First-principles data

Ba3La3MgSe8 (space group R-3m), neutral selenium vacancy defect (5-fold site), 30-atom supercell | GGA-PBEsol | density of states within about 0.4 eV of the Fermi level: 0.398 states/eV per atom
Ga3In5Se8 (space group P3m1), silicon on the indium site (site 5 of 5), substituted fraction x = 1/15 | PET-OMat-S+D3(BJ) (machine-learned potential) | substitution energy: 0.98 eV
PtScSn (11-20) surface (space group P63mc), 9.0-Å-thick slab | HSE12 | work function: 4.41 eV
AgAl2Zr2 (space group P4/mbm) | GGA-PBEsol | lowest optical phonon at the zone centre (negative if imaginary): 73.02 cm⁻¹
Ge2MgSc2 (space group P4/mbm) | PET-OMat-S (machine-learned potential) | shear modulus (Hill average): 54.22 GPa | Young's modulus (Hill average): 133.5 GPa | elastic constant C11: 140.2 GPa | elastic constant C12: 44.52 GPa | elastic constant C13: 63.58 GPa | elastic constant C33: 121.5 GPa
ferroelectric LiTaO3 (space group R3c), Ge substituting for O, 1 in 24 | SevenNet-0 (machine-learned potential) | substitution energy: 8.48 eV
Ca3Ga2O6 (101) surface (space group I4/mmm), 7.4-Å-thick slab | GGA-PBEsol | theoretical smallest direct gap: 2.148 eV
δ′-NbN (space group P63/mmc), As substituting for N, 1 in 18 | optB88-vdW | density of states within about 0.4 eV of the Fermi level: 0.247 states/eV per atom
CoInIrSc (110) surface (space group F-43m), 4.4-Å-thick slab | vdW-DF | spin polarisation near the Fermi level: -49.74 % | largest spin moment on one atom: 0.855 μB
As2CsNaPt (100) surface (space group Cmcm), 13.6-Å-thick slab | GGA-PBEsol | ionization energy: 2.62 eV
Nb5S4 (space group I4/m), chlorine on the sulfur site, substituted fraction x = 1/12 | r²SCAN+SOC | density of states within about 0.4 eV of the Fermi level: 0.476 states/eV per atom
MoNb3Ru2 (110) surface (space group P4/mmm), 9.0-Å-thick slab | r2SCAN meta-GGA (remark: doubtful) | density of states within about 0.2 eV of the Fermi level: 0.803 states/eV per atom
C2Sc3 (space group P-3m1), neutral carbon vacancy defect, 35-atom supercell | r2SCAN meta-GGA | density of states within about 0.4 eV of the Fermi level: 0.411 states/eV per atom
InNi5 (100) surface (space group Cmmm), 3.6-Å-thick slab | GGA-PBEsol | mean distance to the nearest neighbour: 2.406 Å | distance between the film's outermost nuclei: 3.018 Å | shortest distance between two atoms: 2.327 Å
MoRu3Si2 (space group P4/mmm), (101) surface, 11.0 Å film | r2SCAN meta-GGA | surface energy: 2.80 J/m²
Ir3Y2Zn (space group R-3m), neutral iridium vacancy defect, 24-atom cell, chemical potentials of the pure elements | r2SCAN meta-GGA | formation energy: 2.25 eV
LaO6PbSb (space group P312), neutral hydrogen at an interstitial site, 27-atom supercell | r²SCAN+rVV10 | net spin moment of the cell: 1 μB | largest spin moment on one atom: 0.196 μB
AlIn2Zr (space group I4/mmm), neutral zirconium on the indium site, 36-atom supercell | r2SCAN meta-GGA | density of states within about 0.4 eV of the Fermi level: 0.364 states/eV per atom
InAlAsSb (space group P-4m2), neutral Sb-on-Al antisite, 32-atom cell | r2SCAN meta-GGA | mean outward shift of the defect site's first shell of neighbours: 0.248 Å | largest shift of a host atom: 0.308 Å
Bi2La3Se (10-10) surface (space group P-3m1), 15.7-Å-thick slab | HSE03 | density of states within about 0.2 eV of the Fermi level: 0.377 states/eV per atom
AgBa2Sr (100) surface (space group Pnma), 4.2-Å-thick slab | r²SCAN+SOC | work function: 2.28 eV
CdO7Zn6 (space group Imm2), copper on the zinc site (site 3 of 3), substituted fraction x = 1/12 | GGA-PBEsol | substitution energy: 2.51 eV
Au5Zn2 (001) surface (space group C2/c), 7.3-Å-thick slab | r²SCAN+D3(BJ)-ATM | work function: 4.92 eV
RbGaHf2O6 (space group P4/mmm), neutral O vacancy (4-fold site), 30-atom cell, from the pure elements | MACE-MPA-0 (machine-learned potential) | formation energy: 2.18 eV
CaZnIn5 (space group P4/mmm), Au substituting for Zn, 1 in 4 | r2SCAN meta-GGA | lattice constant a: 4.826 Å | lattice constant c: 7.468 Å | mean distance from the doped site to its 8 nearest neighbours: 2.884 Å | change in volume per atom: -0.176 %
YSc2Ir3 (space group P4/mmm) | GGA-PBEsol | formation energy: -0.90 eV per atom
AsP, freestanding sheet | r2SCAN meta-GGA (remark: doubtful) | electron affinity: 4.19 eV
CuInHf2O6 (space group R3), neutral In vacancy, 40-atom cell, from the pure elements | r²SCAN+D3(BJ) (remark: doubtful) | formation energy: 3.21 eV
Ca8Y (space group I4/mmm), neutral yttrium on the calcium site (next to 10 Ca and 2 Y), supercell size: 27 atoms, chemical potential limit: Ca-rich | r2SCAN meta-GGA | formation energy: -0.13 eV
2H-tantalum diselenide, ruthenium on the tantalum site, substituted fraction x = 1/8 | HSE06+D3(BJ) (remark: doubtful: the cells may be in different spin or electronic states, so their differences needn't come from the stated change) | density of states within about 0.4 eV of the Fermi level: 0.155 states/eV per atom | spin polarisation near the Fermi level: -32.44 % | net spin moment of the cell: 4.44 μB | largest spin moment on one atom: 0.521 μB
LaO8Si2Ta (space group I-4), nitrogen on the oxygen site (site 2 of 2), substituted fraction x = 1/32 | HSE06 hybrid DFT | net spin moment of the cell: 1 μB | largest spin moment on one atom: 0.549 μB
Ag2GeMgO4 (space group I-4), gold on the magnesium site, substituted fraction x = 1/4 | r²SCAN+D3(BJ)-ATM (remark: doubtful: it includes the strain energy of another functional's geometry) | substitution energy: 7.14 eV